DFT results

Compound  Space group  System  Theory  Remark  Result
bare Mo(110) surface  -  surface Mo atom (bonded to 10 Mo, and to Cl and Ge of the adsorbate; 0.1 Å above the adsorbate-free surface's top heavy atom; one of 3 alike) beside reacted GeCl4 (split into Ge (on Mo) and 4 × Cl (on Mo)), surface coverage 0.89 nm⁻²  r²SCAN on r²SCAN+rVV10 geometries  other products may be lower  Mo Bader charge (ground state) 0.27 e; Bader atomic charge q(Mo) in the core-hole final state, hole charge counted -0.18 e; highest minus lowest initial-state Mo 3d5/2 core-level shift (CLS) among like atoms 0.08 eV
2H-MoS2  P63/mmc  Se on S's site next to a vacancy of S, 2H polytype, at the measured lattice, charge 0, atom: Mo with 4 S at 2.36 to 2.39 Å and 1 Se at 2.51 Å, 2.4 Å from the defect  r2SCAN  -  net Bader charge on Mo in the ground state 1.02 e; Mo Bader charge variation ΔQ with respect to the perfect lattice -0.22 e